Calculated properties

DFT-r2SCAN gives CaY2Te4 in P2/m a density of 4.95 g/cm³, an energy above competing phases of 11 meV/atom and a cohesive energy of 4.52 eV/atom.
DFT-HSE06 predicts that Hf7ZrO16 in P1 has a density of 9.91 g/cm³ and an energy above competing phases of 24 meV/atom.
DFT-r2SCAN predicts that Cr2Rh3 in Cmcm has a density of 10.12 g/cm³, an energy above competing phases of 39 meV/atom, a cohesive energy of 4.77 eV/atom and a states at Fermi level of 0.94 per eV per atom.
DFT-r2SCAN predicts that CaPb7 in Fm-3m has a density of 10.11 g/cm³, an energy above competing phases of 19 meV/atom, a cohesive energy of 2.91 eV/atom and a states at Fermi level of 0.41 per eV per atom.
DFT-r2SCAN predicts that ScBC in P63/mmc has a density of 4.20 g/cm³, an energy above competing phases of 45 meV/atom, a cohesive energy of 6.60 eV/atom and a states at Fermi level of 0.12 per eV per atom.
DFT-r2SCAN gives CsTa(PO4)2 in P-3m1 a density of 4.03 g/cm³, an energy above competing phases of 5 meV/atom and a cohesive energy of 5.86 eV/atom.
DFT-r2SCAN predicts that Ca5Si3F in I4/mcm has a density of 2.36 g/cm³, an energy above competing phases of 6 meV/atom, a cohesive energy of 3.99 eV/atom and a states at Fermi level of 0.34 per eV per atom.
r2SCAN+rVV10 predicts that stannous telluride in Cmcm has a density of 6.46 g/cm³, an energy above competing phases of 26 meV/atom and a cohesive energy of 3.24 eV/atom. Experiment gives SnTe (Fm-3m) a cohesive energy of 568 kJ/mol, or 2.94 eV per atom (heats of formation). Experiment gives SnTe (β, cubic, Fm-3m) a density of 6.445 g/cm³.